F_O in a-InGaZnO$_{4}$, on a host O site, original nearest neighbours Ga (1.83 Å), Ga (1.85 Å) and Zn (1.96 Å) by DFT-HSE06 (remark: a learned potential made the glass; not checked against measurements; one site in one model; includes a lasting rearrangement of the glass) → Fermi level, counted upwards from the conduction band minimum, at which the ion takes two electrons and parts into a neutral O vacancy and a distant ion (charge +1) 0.31 eV
a-InGaZnO (In:Ga:Zn = 1:1:2) with one O atom replaced by Cl, site: O, original bond lengths: O–Zn 1.97 and 2.07 Å, O–In 2.13 and 2.29 Å by DFT-r2SCAN (remark: a learned potential made the glass; not checked against measurements; one site in one model) → Fermi level, counted upwards from the conduction band minimum, at which the ion takes two electrons and parts into a neutral O vacancy and a distant ion (charge +1) 0.81 eV
F-doped amorphous Ga-Zn-O (one F_O, Ga:Zn = 2:1), on a host O site, original nearest neighbours Ga (1.83 Å), Ga (1.84 Å) and Zn (2.02 Å) by DFT-HSE06 (remark: a learned potential made the glass; not checked against measurements; one site in one model) → Fermi level, counted upwards from the conduction band minimum, at which the ion takes two electrons and parts into a neutral O vacancy and a distant ion (charge +1) 0.18 eV
a-InGaZnO (In:Ga:Zn = 5:1:6) with one O atom replaced by F, on a host O site, original nearest neighbours Zn (1.90 Å), Zn (1.93 Å) and In (2.09 Å) by HISS (remark: a learned potential made the glass; not checked against measurements; one site in one model; includes a lasting rearrangement of the glass) → Fermi level, counted upwards from the conduction band minimum, at which the ion takes two electrons and parts into a neutral O vacancy and a distant ion (charge +1) 0.50 eV